DFT results

formula	symmetry	method	result
sodium copper sulfide NaCuS	#194	HSE03	calculated band gap 1.27 eV
cesium gallium bismuth oxide Cs$_2$Ga$_2$Bi$_2$O	#12	GGA-PBEsol	elastic Debye temperature 154.0 K